DFT results

Calculations on Ba2CaO2F2 (101) (No. 139) (outermost layer F, subsurface Ba, from the bulk band edges) with HSE yield an IP of 4.20 eV.
Calculations on CaCoN3 (11-1) (No. 12) (outermost layer N, subsurface N and CaCoN, from the bulk band edges) with r²SCAN yield an IP of 3.56 eV.
With r²SCAN, we obtain for ScTiSbO6 (0001) (No. 163) (outermost layer half a layer of Sc, subsurface 3 O, from the bulk band edges) an IP of 8.62 eV.
Calculations on PbP7 (100) (No. 14) (outermost layer P, subsurface P and Pb, from the bulk band edges) with HSE yield an IP of 5.60 eV.
With r2SCAN+U, we obtain for Ba6Ni5O15 (10-11) (No. 155) (outermost layer O, subsurface BaO, from the bulk band edges) an IP of 4.52 eV.
Calculations on the (001) surface of chalcopyrite ZnGeSb2 (I-42d) (ending in half a plane of Sb over ZnGe, from the bulk band edges) with r2SCAN+rVV10 yield an IP of 4.65 eV.
Calculations on Mg3Ta6O11 (0001) (No. 164) (outermost layer Mg, subsurface Mg and 3 O, from the bulk band edges) with HSE yield an IP of 3.99 eV.
With HSE, we obtain for K2VO2F3 (100) (No. 62) (outermost layer 2 O, subsurface K, F, V and KF, from the bulk band edges) an IP of 7.64 eV.
With HSE, we obtain for Ag2Cr2GeS6 (010) (No. 12) (outermost layer half a layer of GeS2, subsurface AgCr, from the bulk band edges) an IP of 6.76 eV.
With HSE, we obtain for Na2Cu5Si4O14 (010) (No. 2) (outermost layer Cu, subsurface CuO, from the bulk band edges) an IP of 7.07 eV.
With HSE, we obtain for B-Gd2O3 (100) (outermost layer GdO, subsurface O, from the bulk band edges) an IP of 5.16 eV.
Calculations on zircon GdVO4 (100) (outermost layer O, subsurface GdVO2, from the bulk band edges) with HSE yield an IP of 8.64 eV.
With r2SCAN+rVV10, we obtain for C6H4Cl3CsN2O3 (001) (No. 11) (outermost layer Cl (out of HCl), subsurface Cl, C, C, H (out of HCl) and N, from the bulk band edges) an IP of 6.08 eV.
With r²SCAN, we obtain for the (110) surface of TaNiGa (F-43m) (ending in TaNiGa over TaNiGa, from the bulk band edges) an IP of 4.84 eV.
With r²SCAN, we obtain for SrZnTi2O6 (110) (No. 15) (outermost layer O, subsurface Sr, from the bulk band edges) an IP of 6.21 eV.
Calculations on CsCu2Br3 (131) (No. 63) (outermost layer Cu, subsurface Br, from the bulk band edges) with r2SCAN+rVV10 yield an IP of 4.73 eV.
With r²SCAN, we obtain for double perovskite Ba2HoRuO6 (111) (outermost layer half a layer of Ho, subsurface BaO3, from the bulk band edges) (remark: 4f levels left out) an IP of 2.47 eV.
Calculations on Na4Fe2O5 (10-2) (No. 14) (outermost layer O, subsurface Na2FeO, from the bulk band edges) with HSE yield an IP of 5.14 eV.
Calculations on MgZnSnF6 (10-10) (No. 149) (outermost layer Zn, subsurface 2 F, from the bulk band edges) with r²SCAN yield an IP of 6.48 eV.
Calculations on CaSiP2 (001) (No. 122) (outermost layer half a layer of P, subsurface CaSi, from the bulk band edges) with r²SCAN yield an IP of 4.84 eV.
Calculations on SrSi(AsO4)2 (112) (No. 12) (outermost layer O, subsurface O and As, from the bulk band edges) with HSE yield an IP of 9.49 eV.
With HSE, we obtain for Ba2YTaO6 (100) (No. 225) (outermost layer O, subsurface 2 Ba, from the bulk band edges) an IP of 4.97 eV.
Calculations on Na2TiF6 (10-10) (No. 150) (outermost layer F, subsurface F, from the bulk band edges) with r²SCAN yield an IP of 9.91 eV.
Calculations on the (20-1) surface of Cu2MgIn2S5 (Cm) (ending in half a plane of Cu over S and In, from the bulk band edges) with r²SCAN yield an IP of 4.47 eV.